Task: estimate the WC result for anatase IrO2.
Answer: near-Fermi-level density of states (DOS, window half-width ≈ 0.2 eV) 0.590 states/eV per atom

Task: estimate the r²SCAN result for the (0001) surface of Ni9Al2Ge in P-3m1 (12.2 Å film).
Answer: near-Fermi-level density of states (DOS, window half-width ≈ 0.2 eV) 0.710 states/eV per atom, spin polarization near the Fermi level -52.39 % and maximum atom-resolved spin moment 0.373 Bohr magnetons

Q: What does GGA-PBEsol give for the (11-20) facet of TiTaC2 in R-3m (film thickness 9.3 Å)?
A: The near-Fermi-level density of states (DOS, window half-width ≈ 0.2 eV) is 0.376 states/eV per atom.

Q: What does GGA-PBE give for the (001) facet of MnP-type CoP (film thickness 13.7 Å)?
A: The near-Fermi-level density of states (DOS, window half-width ≈ 0.2 eV) is 0.435 states/eV per atom.

Task: estimate the RPBE result for HfTiN2 in P-6m2.
Answer: near-Fermi-level density of states (DOS, window half-width ≈ 0.2 eV) 0.269 states/eV per atom and Fermi-surface average of vF 4.179 10⁵ m/s

Task: estimate the GGA-PBE result for the (10-10) surface of WVN2 in P-3m1 (4.9 Å film).
Answer: near-Fermi-level density of states (DOS, window half-width ≈ 0.2 eV) 0.622 states/eV per atom

Q: What does GGA-PBE give for the (110) facet of B2 CoFe in Pm-3m (film thickness 4.0 Å)?
A: The near-Fermi-level density of states (DOS, window half-width ≈ 0.2 eV) is 0.779 states/eV per atom, the spin polarization near the Fermi level is -57.46 % and the maximum atom-resolved spin moment is 2.822 Bohr magnetons.

Q: What does LDA (VWN) give for the (0001) facet of rhombohedral Sb in R-3m (film thickness 7.4 Å) (remark: doubtful)?
A: The near-Fermi-level density of states (DOS, window half-width ≈ 0.2 eV) is 0.087 states/eV per atom.

Q: What does PW91 give for a film, in (111) orientation, of Zr (~10 Å thick, outermost Zr replaced by Ti)?
A: The near-Fermi-level density of states (DOS, window half-width ≈ 0.2 eV) is 1.538 states/eV per atom, the spin polarization near the Fermi level is 27.73 % and the maximum atom-resolved spin moment is 1.320 Bohr magnetons.

Q: What does GGA-PBEsol give for the (010) facet of FeNiF4 in Cmmm (film thickness 10.1 Å)?
A: The near-Fermi-level density of states (DOS, window half-width ≈ 0.2 eV) is 0.840 states/eV per atom, the spin polarization near the Fermi level is -100 % and the maximum atom-resolved spin moment is 3.786 Bohr magnetons.

Task: estimate the WC result for the (110) facet of full-Heusler MnNi2Sb (film thickness 8.4 Å).
Answer: near-Fermi-level density of states (DOS, window half-width ≈ 0.2 eV) 0.653 states/eV per atom, spin polarization near the Fermi level -10.50 % and maximum atom-resolved spin moment 3.741 Bohr magnetons

Q: What does GGA-PBEsol give for Al2CS in R3m?
A: The near-Fermi-level density of states (DOS, window half-width ≈ 0.2 eV) is 0.145 states/eV per atom.

Task: estimate the GGA-PBE result for Zr3CN2 in Immm.
Answer: near-Fermi-level density of states (DOS, window half-width ≈ 0.2 eV) 0.294 states/eV per atom

Task: estimate the DFT-LDA result for the (10-10) facet of 211 MAX phase V2AlC (film thickness 7.6 Å).
Answer: near-Fermi-level density of states (DOS, window half-width ≈ 0.2 eV) 0.936 states/eV per atom

Task: estimate the optB88-vdW result for the (010) facet of W3Mo2 in Fmmm (film thickness 6.7 Å).
Answer: near-Fermi-level density of states (DOS, window half-width ≈ 0.2 eV) 0.868 states/eV per atom

Q: What does GGA-PBEsol give for the (001) facet of PdNiSi2 in P21 (film thickness 13.9 Å)?
A: The near-Fermi-level density of states (DOS, window half-width ≈ 0.2 eV) is 0.399 states/eV per atom.